- cleavage of surface-bound SiI2N(C(CH3)(NCH3))(CH3) into SiIN(C(CH3)(NCH3))(CH3) and I adsorbates on MnP-type RhSi(011) with silicon termination (lattice constants b < a < c): harmonic transition-state theory on optB88-vdW//rev-vdW-DF2 (remark: the same calculation in rev-vdW-DF2 missed its lab check on barriers; the saddle has no imaginary mode on a rigid slab) log10 of the forward rate constant in s⁻¹ at 200 °C 12.4, log10 of the forward rate constant in s⁻¹ at 300 °C 12.4, log10 of the forward rate constant in s⁻¹ at 400 °C 12.4, base-10 logarithm of the per-site reverse rate constant in s⁻¹ at 300 °C and unit coverages 6.9
- the reaction Ta((CH3)3CNH2)(NH)* → Ta(NH)* + (CH3)3CNH2* on N-terminated ε-TaN(10-11): harmonic transition-state theory on rev-vdW-DF2 (remark: this method missed its lab check on barriers; the barrier may be far too high, as the path may not begin at the reactant's lowest pose) log10 of the forward rate constant in s⁻¹ at 200 °C -0.9, log10 of the forward rate constant in s⁻¹ at 300 °C 1.7, log10 of the forward rate constant in s⁻¹ at 400 °C 3.5, base-10 logarithm of the per-site reverse rate constant in s⁻¹ at 300 °C and unit coverages -0.1
- H-transfer step from adsorbed CH3NHCH2 to the Co(0001) surface, CH3NHCH2* → CH3NHCH* + H*: harmonic transition-state theory on RPBE//rev-vdW-DF2 log10 of the forward rate constant in s⁻¹ at 200 °C 8.1, log10 of the forward rate constant in s⁻¹ at 300 °C 9.0, log10 of the forward rate constant in s⁻¹ at 400 °C 9.6, base-10 logarithm of the per-site reverse rate constant in s⁻¹ at 300 °C and unit coverages 8.1
- cyclo[CCCH(O)CHCH]* + O* → cyclo[CCCCH(O)CH]* + OH* on Ru(10-15): harmonic transition-state theory on rev-vdW-DF2 (remark: this method missed its lab check on barriers) log10 of the forward rate coefficient in s⁻¹ per surface site at 200 °C, for unit coverages of the reactants -3.8, log10 of the forward rate coefficient in s⁻¹ per surface site at 300 °C, for unit coverages of the reactants -0.8, log10 of the forward rate coefficient in s⁻¹ per surface site at 400 °C, for unit coverages of the reactants 1.4, base-10 logarithm of the per-site reverse rate constant in s⁻¹ at 300 °C and unit coverages 2.4
- surface reaction CO(a) → C(a) + O(a) on the Ir(211) facet: harmonic transition-state theory on rev-vdW-DF2 (remark: this method missed its lab check on barriers) log10 of the forward rate constant in s⁻¹ at 200 °C -9.9, log10 of the forward rate constant in s⁻¹ at 300 °C -6.2, log10 of the forward rate constant in s⁻¹ at 400 °C -3.5, base-10 logarithm of the per-site reverse rate constant in s⁻¹ at 300 °C and unit coverages 1.5, log10 of the reactive sticking coefficient at 300 °C -0.9
- reaction Mo(acac)* → Mo* + acac* on Mo(111), acac: acetylacetonate: harmonic transition-state theory on RPBE//rev-vdW-DF2 (remark: the barrier may be too low, as DFT didn't follow the whole path; an earlier saddle may be higher; the saddle is mainly another motion than the bond's breaking) log10 of the forward rate constant in s⁻¹ at 200 °C 3.9, log10 of the forward rate constant in s⁻¹ at 300 °C 5.5, log10 of the forward rate constant in s⁻¹ at 400 °C 6.7, base-10 logarithm of the per-site reverse rate constant in s⁻¹ at 300 °C and unit coverages 4.3
- AlBrI2_ads → AlI2_ads + Br_ads on aluminum-terminated Al3Ti(110): harmonic transition-state theory on optB88-vdW//rev-vdW-DF2 (remark: the same calculation in rev-vdW-DF2 missed its lab check on barriers) log10 of the forward rate constant in s⁻¹ at 200 °C 11.6, log10 of the forward rate constant in s⁻¹ at 300 °C 11.8, log10 of the forward rate constant in s⁻¹ at 400 °C 11.9, base-10 logarithm of the per-site reverse rate constant in s⁻¹ at 300 °C and unit coverages 11.9, log10 of the reactive sticking coefficient at 300 °C 0.0
- conversion of adsorbed Rh(CH3)(CO)2 and adsorbed hydrogen into adsorbed Rh(CO)2 and adsorbed CH4 on Rh(211): harmonic transition-state theory on optB88-vdW//rev-vdW-DF2 (remark: the same calculation in rev-vdW-DF2 missed its lab check on barriers) log10 of the forward rate coefficient in s⁻¹ per surface site at 200 °C, for unit coverages of the reactants 5.5, log10 of the forward rate coefficient in s⁻¹ per surface site at 300 °C, for unit coverages of the reactants 6.9, log10 of the forward rate coefficient in s⁻¹ per surface site at 400 °C, for unit coverages of the reactants 7.8, base-10 logarithm of the per-site reverse rate constant in s⁻¹ at 300 °C and unit coverages 5.8